DFT results

[rVV10] MoTe2 (P21/m), As substituting for Te (site 2 of 4), 12.5% As: density of states within about 0.4 eV of the Fermi level = 0.416 states/eV per atom
[AM05] half-Heusler MgCuSn, lithium on the magnesium site, 1 in every 8 substituted: density of states within about 0.4 eV of the Fermi level = 0.345 states/eV per atom
[DFT-PBE] L12 trinickel silicide (remark: doubtful): density of states within about 0.4 eV of the Fermi level = 0.511 states/eV per atom
[DFT-PBEsol] heptascandium decachloride (C2/m), oxygen on the chlorine site (site 2 of 5), 1 in every 20 substituted: density of states within about 0.4 eV of the Fermi level = 0.538 states/eV per atom
[DFT-PBE] TiNbGe2 (Amm2): density of states within about 0.4 eV of the Fermi level = 0.644 states/eV per atom
[DFT-PBE] V3Co (Pm-3n), manganese on the cobalt site, 1 in every 8 substituted: density of states within about 0.4 eV of the Fermi level = 0.990 states/eV per atom
[DFT-PBE] WSTe (P3m1): density of states within about 0.4 eV of the Fermi level = 0.067 states/eV per atom
[DFT (r2SCAN)] ordered Zr0.25Ti0.75N (Pm-3m), neutral titanium on the zirconium site, calculated in a cell of 32 atoms: density of states within about 0.4 eV of the Fermi level = 0.422 states/eV per atom
[DFT-PBE] Sn2Si4CGe5 (P1): density of states within about 0.4 eV of the Fermi level = 0.133 states/eV per atom
[optB86b-vdW] WMoCuAl5 (P4/mmm): density of states within about 0.4 eV of the Fermi level = 0.184 states/eV per atom
[PBE+D3] SnGe2 (P3m1), neutral Sn vacancy (site 2 of 2), 24-atom cell: density of states within about 0.4 eV of the Fermi level = 0.237 states/eV per atom
[DFT (LDA)] ordered Sn0.4Ge0.2Si0.4 (Imm2), arsenic on the silicon site (site 3 of 4), 25% As-doped: density of states within about 0.4 eV of the Fermi level = 0.191 states/eV per atom
[DFT (r2SCAN)] In2MnFeO6 (P-6m2), Hg substituting for In, 1 in 6 (remark: not the ground state): density of states within about 0.4 eV of the Fermi level = 0.139 states/eV per atom, spin polarisation near the Fermi level = 62.41 %, net spin moment of the cell = 25.99 μB, largest spin moment on one atom = 3.719 μB
[DFT (r2SCAN)] TiIrO4 (Cmmm): density of states within about 0.4 eV of the Fermi level = 0.351 states/eV per atom
[DFT-PBE] ordered W0.5Mo0.5N (P-3m1): density of states within about 0.4 eV of the Fermi level = 0.447 states/eV per atom
[DFT (r2SCAN)] Ta3NbC4 (P-6m2), O substituting for C (next to 5 Ta), 1 in 16: density of states within about 0.4 eV of the Fermi level = 0.419 states/eV per atom